First-principles data

Crystal  Space group  Case  Method  Result
orthorhombic SrAu2Al (001) surface  Pnma  Au termination above Al  r2SCAN  outer atoms move out from slab middle (Au) -0.10 Å
tetragonal ordered Ti2Ga2.5Al0.5  P4/m  neutral V_Ga, Wyckoff position 1a at (0, 0, 0), Ga-rich limit  r2SCAN  unrelaxed formation energy 1.42 eV
rhombohedral BaCa6O(PO4)4 (11-20) surface  R-3m  2 Ca termination above 4 O  r2SCAN  surface energy 0.85 J/m2
tetragonal BaMnAsF (101) surface  P4/nmm  As termination above MnF  r2SCAN  moment within spheres of topmost atoms (Mn) 4.00 μB
chalcopyrite ZnSnP2  I-42d  P_Zn  r2SCAN with HSE06 band edges  unpaired electrons (charge +3) 0.00; unpaired electrons (charge +2) 1; unpaired electrons (charge +1) 0.00; unpaired electrons (charge 0) 1; unpaired electrons (charge -1) 0.00
monoclinic Ca2Zr3O8 (31-1) surface  C2/m  O termination above O and ZrO  r2SCAN  outer atoms move out from slab middle (O) -0.01 Å
cubic U4Tc7Si6 (100) surface  Im-3m  U4Tc2 termination above Si  r2SCAN  work function 3.39 eV
monoclinic Mg5CoO6 (10-1) surface  C2/m  Mg5CoO6 termination above Mg5CoO6  r2SCAN+U  surface energy 1.07 J/m2